* amorphous SiO₂ surface bearing 4.1 OH groups per nm², tetrakis(tert-butoxo)hafnium adsorbed on a full inhibitor layer of acetic acid (bound by AcOH + OH* → C2H3O2* + H2O; 3.4 per nm²), less one molecule per cell,, in-plane cell area 1.45 nm²: transition-state theory on HSE06-D3(BJ)//r2SCAN+rVV10 (remark: not checked against measurements; one patch of a glass that a learned potential made; the slab has a lower form; with estimated vibrations) Ea(molecular desorption, 250 °C) in the Arrhenius rate law 1.06 eV, log10 k_des (k_des in s⁻¹) for desorption of the intact molecule at 150 °C 10.6, log10 k_des (k_des in s⁻¹) for desorption of the intact molecule at 250 °C 13.0